DFT-PBEsol run on InSc₃O₆ [R3̄] finished: theoretical minimum direct band gap = 4.241 eV
DFT-HSE06 run on CsK₂Na₂H₅ [C2/m] finished: theoretical minimum direct band gap = 3.741 eV
r2SCAN0 run on Mg₃HgSe₄ [P4̄3m], +2.4% (111) biaxial strain finished: theoretical minimum direct band gap = 2.916 eV
TASK run on chalcopyrite ZnSiSb₂, ε_biax = +1% in the (100) plane, all other strains zero finished: theoretical minimum direct band gap = 1.288 eV
evGW0@r2SCAN run on Al₃NAs₂ [I4̄m2], ε_biax = +4.5% in the (001) plane, all other strains zero finished: theoretical minimum direct band gap = 1.386 eV
DFT (LDA) run on BaSrSe₂O₆ [R3̄], [11̄00] axis strained uniaxially by +0.5% finished: theoretical minimum direct band gap = 4.283 eV
DFT-HSE06 run on MgCd₂ZnSTe₃ [Amm2] finished: theoretical minimum direct band gap = 1.215 eV
DFT-HSE06 run on LiCa₂PSe [P4/mmm], -4.5% (001) biaxial strain finished: theoretical minimum direct band gap = 2.078 eV